scheelite-type ZrGeO4, +0.75% axial strain in the [001] direction by GLLB-SC → theoretical smallest direct gap 6.954 eV
Al2 C1 S1 (P3m1), (11-20)-plane biaxial strain: -2.4% by GW (G₀W₀@PBE) → theoretical smallest direct gap 3.274 eV
Hf1 O6 Pb1 Sr2 (Fm-3m), at 4.5 GPa by PBE0@PBE → theoretical smallest direct gap 5.357 eV
Ag1 Bi1 Li6 O6 (R-3m) by mBJ → theoretical smallest direct gap 2.373 eV